With PBEsol at r²SCAN's lattice, we obtain for Si on Hf's site in HfO2 [Pca21] (charge -2, C1 symmetry, atom: the defect's Si, with 3 O as neighbours) a single-atom (Einstein) wavenumber (stiffest axis, with all other atoms held) of 389 cm-1.
Calculations on AlNi3 [Pm-3m] (L12 structure, in shear on (111) along [11-2], other stresses relaxed) with GGA-PBEsol yield a lowest phonon frequency (over a small supercell's wavevectors without the translations, negative if imaginary, at 7% shear strain) of 2.98 THz and a lowest phonon frequency (over a small supercell's wavevectors without the translations, negative if imaginary, at 10.5% shear strain) of 2.01 THz.
With rev-vdW-DF2, we obtain for the reaction Mo(CH2CHCHCH2)3* → Mo(CH2CHCHCH2)2* + CH2CHCHCH2* on Mo(110) precovered with 11.4 O per nm² (1.75 nm² cell) (remark: this method missed its lab check on clean surfaces' barriers; the layer has a lower arrangement that the search missed; the barrier may be far too high, as the path may not begin at the reactant's lowest pose; the layer rearranges into a higher form than its reference, and a lower one may exist; any barrier to entering the layer is left out; only an estimate, as no saddle converged) an energy of the transition state relative to the gas-phase reactant of 0.08 eV.
With r²SCAN+rVV10, we obtain for the reaction B-C + HBr → B-Br + H-C of one molecule with one B-C bond in Si28B24N54C8H10 model of amorphous SiBCN with 8 at.% hydrogen (at one 1.63 Å bond picked for a low transition state, with the attacked B bonded to 2 N and 1 C, and the leaving C to 3 B and 1 Si at angles of 99°, 117° and 120° to the bond) (remark: this method missed its lab check on reaction energies; the glass is a bond-switching model; this glass's gap and easiest reactions may be those of defects; the molecule splits at another bond first) a reaction energy (from the free gas and the empty glass, negative if favourable) of 0.99 eV.